DFT results

formula & space group & case & method & remark & result \\
\hline
Pd$_{3}$Cu$_{2}$In(010) surface & Cmmm & d$_{slab}$ = 18.5 Å & GGA-PBEsol & - & work function Φ 4.62 eV \\
Mg5Ni & P-62m & Ca substituting for Mg (next to 10 Mg and 2 Ni), 1 in 30 & SOGGA & - & substitution energy E$_{sub}$ 0.53 eV \\
L12 Pd$_{3}$Sn & Pm$\bar{3}$m & Mg replacing Sn, substitution level 1/8 & r²SCAN & doubtful & net μ$_{spin}$ per cell 0.351 μ_B; highest spin moment of any atom 0.017 μ_B \\
KLiO(001) surface & Cmce & d$_{slab}$ = 12.8 Å & HSE & - & electron affinity χ 1.70 eV \\
Co$_{4}$NiCu(11$\bar{2}$0) surface & P3m1 & d$_{slab}$ = 7.4 Å & SOGGA & - & work function Φ 4.42 eV \\
Al5PSb4 & I-4 & neutral P vacancy, 40-atom cell & r²SCAN & - & avg. 1NN radial relaxation around the defect (+ outward, − inward) -0.266 Å \\
Ru4Ir4Co & I4/mmm & - & GGA-PBEsol & - & theoretical band-gap energy 0.00 eV \\
Mg$_{2}$PtPd & Cmmm & neutral Pt vacancy, 32-atom simulation cell, with respect to the elemental phases & PET-OMat-S (machine-learned potential) & - & ΔE$_{f}$ 2.12 eV \\
Y$_{4}$AsSe$_{3}$ & Cmmm & - & r²SCAN & - & electronic DOS in a window of about ±0.4 eV centered on the Fermi energy 0.398 states/eV per atom \\
Ca$_{5}$Zn$_{2}$Al & Fmmm & neutral Zn antisite on the Al site, calculated in a cell of 32 atoms & vdW-DF3-opt2 & - & electronic DOS in a window of about ±0.4 eV centered on the Fermi energy 0.911 states/eV per atom \\
copper aluminium ditelluride (CuAlTe$_{2}$) & I$\bar{4}$2d & Ni replacing Al, 10% Ni doping & PBEsol+DMFT & - & maximum dynamically screened moment of a d shell in the paramagnetic state 0.543 μ_B; largest equal-time local magnetic moment of any d shell 1.027 μ_B \\
tetragonal TlS & I4/mcm & (101) surface, 5.1 Å film & HSE06@PBE & - & ionization potential (IP) 5.48 eV \\
Hf$_{3}$Zr$_{2}$S$_{9}$Se & P3m1 & - & r²SCAN+D3(BJ) & - & unit-cell edge length a 3.658 Å; lattice parameter c 29.49 Å \\
RbAgZnSe2 & C2/m & Pb substituting for Ag, 1 in 6 & SOGGA11 & doubtful: it includes the strain energy of another functional's geometry & substitution energy E$_{sub}$ 1.03 eV \\
VTeI & P2$_{1}$/m & - & LDA & doubtful: the gap is so narrow that the bands may be inverted & harmonic mean of the directional hole effective masses 3.582 m_0 \\
VSn$_{3}$S$_{4}$Se$_{4}$ & P2/m & Sb replacing S (next to 3 Sn), substitution level 1/8 & PBEsol+DMFT & - & maximum dynamically screened moment of a d shell in the paramagnetic state 1.998 μ_B; largest equal-time local magnetic moment of any d shell 2.457 μ_B \\
AsP$_{3}$ & Cm & sheet, 1 monolayer & r²SCAN+D3(BJ) & doubtful & electron affinity χ 4.24 eV \\
Sc6RuP2 & P-62m & (10-10) surface, 6.2 Å film & r²SCAN+rVV10+SOC & - & surface energy γ 1.20 J/m² \\
IrPdCuGa & F-43m & (110) surface, 4.2 Å film & GGA-PBEsol & - & electronic DOS in a window of about ±0.2 eV centered on the Fermi energy 0.868 states/eV per atom \\
Gd3AlO & C222 & Pb substituting for Al, 1 in 6 & HSE & - & net μ$_{spin}$ per cell 0.054 μ_B; highest spin moment of any atom 7.106 μ_B \\
NaRaIrH$_{6}$ & F$\bar{4}$3m & neutral interstitial O, calculated in a cell of 36 atoms & r²SCAN & - & greatest distance moved by any host atom 0.037 Å \\
Tl$_{2}$Hg$_{3}$Se$_{4}$ & C2/c & In replacing Tl, substitution level 1/8 & r²SCAN & - & unit-cell edge length a 12.24 Å; lattice parameter b 6.959 Å; lattice parameter c 13.65 Å; mean dopant-site bond length (CN = 3) 3.027 Å; lattice volume change on a per-atom basis -0.428 % \\
Cd$_{5}$ZnS$_{3}$Se$_{3}$ & R3 & Bi replacing Se (site 3 of 3), substitution level 1/12 & TASK & - & net μ$_{spin}$ per cell 1 μ_B; highest spin moment of any atom 0.233 μ_B \\
Au$_{3}$Ag$_{7}$(100) surface & C2/m & d$_{slab}$ = 14.4 Å & r²SCAN & - & work function Φ 4.41 eV \\
WTiO$_{4}$ & - & (110) film, t$_{film}$ ≈ 7 Å, surface ∥ parent {100}_tet, Te replacing the outermost O & GGA-PBEsol & - & electronic DOS in a window of about ±0.2 eV centered on the Fermi energy 0.332 states/eV per atom \\
CdZn$_{2}$S$_{3}$(11$\bar{2}$0) surface & R3m & d$_{slab}$ = 7.8 Å & PET-OMAD-S (machine-learned potential) & - & surface energy γ 0.38 J/m² \\
V3CrMn & Cmcm & (001) surface, 6.1 Å film & GGA-PBEsol & - & work function Φ 4.85 eV \\
ZrIn$_{6}$ & Fm$\bar{3}$m & neutral interstitial He, In-rich case, periodic cell with 28 atoms & HSE & doubtful: it includes the strain energy of another functional's geometry & ΔE$_{f}$ 0.39 eV \\
SrAgBi & P4/nmm & (001) surface, 22.5 Å film & HSE & - & theoretical band-gap energy 0.00 eV \\
Ti$_{3}$In & Pm$\bar{3}$m & Au replacing In, substitution level 1/8 & GGA-PBEsol & - & substitution energy E$_{sub}$ -0.49 eV \\
Sr$_{2}$HfSnO$_{6}$(100) surface & I4/m & d$_{slab}$ = 8.5 Å & GGA-PBEsol & - & theoretical lowest direct bandgap 2.517 eV \\
NiSnBi & - & (11-20) film, about 8 Å thick, orientation given in the ordered crystal's axes, with lead in place of the outermost tin & HISS & - & work function Φ 4.29 eV \\